1. PdGe (palladium monogermanide) [P63/mmc, hexagonal]: SCAN (remark: doubtful: it includes the strain energy of another functional's geometry) formation energy from the elements -0.4 eV per atom
2. In2S3 (indium sulfide), 2D sheet, 2L, parallel orientation, S eclipsing S: HSEsol electron affinity 5.8 eV
3. MnFeCo2Pd2Ni2 [Pmmm, orthorhombic], SL with (m, n) = (1, 1): PBE (remark: doubtful: it includes the strain energy of another functional's geometry) formation energy from the elements 0.0 eV per atom
4. ordered Cd0.25Mg0.25Zn0.5Se0.5S0.5 [P3m1, trigonal], SL with (m, n) = (2, 2): PBEsol formation energy from the elements -0.8 eV per atom
5. MgGeAsP [P-4, tetragonal], SL with (m, n) = (2, 2): PBEsol electron effective mass m* 0.52 mₑ
6. ZrNbC2 [P4/mmm, tetragonal]: PBE density 7.147 g/cc, nearest-neighbor distance averaged over all atoms 2.290 Å, a-axis lattice constant 3.250 Å, c 4.580 Å, average nearest-neighbor distance around C (CN = 6) 2.295 Å
7. TaCo3 [I4/mmm]: PW91 DOS within ~0.4 eV of E_F 1.139 states/eV per atom, DOS spin polarization near E_F -28.56 %, largest on-site spin moment 0.906 Bohr magnetons
8. Pt2NiPdGe4 [Pm, monoclinic], SL with (m, n) = (2, 2): PBE (remark: doubtful: differences from other cells or methods may come from unequal k-meshes, smearings or other settings) DOS within ~0.4 eV of E_F 0.321 states/eV per atom